When a free-standing (110) nanofilm (thickness 0.42 nm) of cubic rhodium aluminide (RhAl) (Pm-3m, no. 221) (2-layer slab) is calculated with PBEsol on rescaled r2SCAN geometries, the electronic density of states at the Fermi energy, N(E_F) is 0.541 states/(eV atom). We ran LDA on PBEsol geometries on amorphous HfSi2 (melt-quenched) (remark: a learned potential made the glass) and found that its Fermi-level density of states is 0.41 states/(eV atom) and its energy above the Cmcm crystal is 0.299 eV/atom. We ran GGA-PBEsol on atomic site-swapping disorder in hexagonal Al₃Ir (P6₃/mmc, no. 194) (degree of long-range order η = 0.75, 1 for perfect order, 0 for a random alloy) (remark: the perfect host distorts too; the lattice partly rebuilt itself on relaxing) and found that its electronic density of states at the Fermi energy, N(E_F) is 0.25 states/(eV atom) and its ΔE per atom with respect to the ideal crystal is 0.125 eV per atom. We ran PBEsol on rescaled r2SCAN geometries on a freestanding nanowire (growth direction [111], diameter 0.78 nm) of cubic scandium trialuminide (Al₃Sc) (Pm-3m, no. 221) (20 atoms per unit cell, composition Al₁₅Sc₅) (remark: run without spin, though it may be magnetic) and found that its electronic density of states at the Fermi energy, N(E_F) is 0.530 states/(eV atom). We ran LDA on PBEsol geometries on randomly distributed C interstitials in orthorhombic titanium disilicide (TiSi₂) (Fddd, no. 70) (c = 11.9/100 per lattice site) (remark: a cell changed shape, which a film might not allow) and found that its electronic density of states at the Fermi energy, N(E_F) is 0.34 states/(eV atom). When a freestanding nanowire (growth direction [111], diameter 1.46 nm) of cubic AlPt (P2₁3, no. 198) (98 atoms per unit cell, composition Al₄₉Pt₄₉) is calculated with RPBE on rescaled r2SCAN geometries, the electronic density of states at the Fermi energy, N(E_F) is 0.421 states/(eV atom). We ran PBEsol + non-self-consistent spin-orbit coupling on rescaled r2SCAN geometries on a free-standing (111) nanofilm (thickness 1.19 nm) of cubic gold (Au) (Fm-3m, no. 225) (5-layer slab) and found that its electronic density of states at the Fermi energy, N(E_F) is 0.324 states/(eV atom). When randomly placed Al atoms on Cu sites in CuAl2 (I4/mcm) (2.9 per 100 lattice sites, or 9% of the Cu sites) is calculated with r2SCAN on PBEsol geometries, the electronic density of states at the Fermi energy, N(E_F) is 0.30 states/(eV atom). When atomic site-swapping disorder in tetragonal zirconium trialuminide (Al₃Zr) (I4/mmm, no. 139) (D0_23 structure, long-range order parameter S = 0.74 (1 = ordered, 0 = random)) is calculated with r2SCAN on PBEsol geometries, the electronic density of states at the Fermi energy, N(E_F) is 0.37 states/(eV atom) and the ΔE per atom with respect to the ideal crystal is 0.162 eV per atom. We ran r2SCAN on PBEsol geometries on atomic site-swapping disorder in orthorhombic AlCu₃ (Pmmn, no. 59) (degree of long-range order η = 0.00, 1 for perfect order, 0 for a random alloy) and found that its electronic density of states at the Fermi energy, N(E_F) is 0.29 states/(eV atom) and its ΔE per atom with respect to the ideal crystal is 0.066 eV per atom. We ran PBEsol + non-self-consistent spin-orbit coupling on rescaled r2SCAN geometries on a free-standing (110) nanofilm (thickness 0.82 nm) of cubic ruthenium monosilicide (RuSi) (Pm-3m, no. 221) (4-layer slab) and found that its electronic density of states at the Fermi energy, N(E_F) is 0.377 states/(eV atom). When a free-standing (100) nanofilm (thickness 0.46 nm) of cubic zirconium(III) nitride (ZrN) (Fm-3m, no. 225) (2-layer slab) is calculated with PBEsol + non-self-consistent spin-orbit coupling on rescaled r2SCAN geometries, the electronic density of states at the Fermi energy, N(E_F) is 0.490 states/(eV atom).